Simulation summary

formula & space group & system & functional & result \\
\hline
soda niter (NaNO$_{3}$) & - & (11$\bar{2}$0) plane strained biaxially by -1.5% & PET-OMAD-S (machine-learned potential) & E$_{strain}$ 0.993 meV per atom; half-trace of the in-plane stress tensor (compression negative) -0.866 GPa \\
anti-CdCl2-type Cs2O & R-3m & +2% biaxial strain in the (0001) plane & PET-OMat-S (machine-learned potential) & E$_{strain}$ 2.071 meV per atom; half-trace of the in-plane stress tensor (compression negative) 0.446 GPa \\
VTiCN & P4/mmm, tetragonal & shear strain of +3.6% between the [001] and [110] directions & GFN1-xTB (tight binding) & E$_{strain}$ 4.275 meV per atom; shear stress σ$_{s}$ 4.290 GPa \\
GeSi$_{2}$ & I$\bar{4}$m2, tetragonal & (001) plane strained biaxially by +0.5% & Tersoff (force field) & E$_{strain}$ 0.481 meV per atom; half-trace of the in-plane stress tensor (compression negative) 0.736 GPa \\
ordered In$_{0.5}$Al$_{0.5}$N & P3m1, trigonal & (0001) plane strained biaxially by +2% & PBE+D3(BJ) & E$_{strain}$ 9.674 meV per atom; half-trace of the in-plane stress tensor (compression negative) 5.791 GPa \\
chalcopyrite AgAlTe$_{2}$ & - & (001) plane strained biaxially by +0.8% & PET-OMat-S (machine-learned potential) & E$_{strain}$ 0.569 meV per atom; half-trace of the in-plane stress tensor (compression negative) 0.345 GPa \\
ordered Sn$_{0.25}$Si$_{0.75}$O$_{2}$ & C2/m, monoclinic & (010) plane strained biaxially by +2% & DFT (PBEsol) & E$_{strain}$ 8.735 meV per atom; half-trace of the in-plane stress tensor (compression negative) 7.925 GPa \\
CsScMo$_{2}$O$_{8}$ & P$\bar{3}$m1, trigonal & uniaxially strained by -0.5% along [1$\bar{1}$00] & r2SCAN meta-GGA & E$_{strain}$ 0.099 meV per atom; uniaxial stress σ (positive in tension) -0.335 GPa \\
cubic SrTiO$_{3}$ & - & +1.5% uniaxial deformation along [001], cell otherwise fixed & PET-OMat-S (machine-learned potential) & E$_{strain}$ 2.524 meV per atom; uniaxial stress σ (positive in tension) 4.286 GPa \\
Hf$_{3}$Se$_{5}$S & - & two-dimensional crystal, strained +0.8% along both in-plane axes & SevenNet-l3i5+D3(BJ) (machine-learned potential) & E$_{strain}$ 1.243 meV per atom; mean in-plane 2D stress (positive = tensile) 0.619 N/m \\
A15 V3Pt & Pm-3n & +2% uniaxial strain along [001] & PET-OMat-S (machine-learned potential) & E$_{strain}$ 5.131 meV per atom; uniaxial stress σ (positive in tension) 5.857 GPa \\
Fe$_{2}$CoPd & P4/mmm, tetragonal & -4.5% biaxial (001) strain at constant perpendicular cell length & EAM (force field) & E$_{strain}$ 60.37 meV per atom; half-trace of the in-plane stress tensor (compression negative) -19.00 GPa \\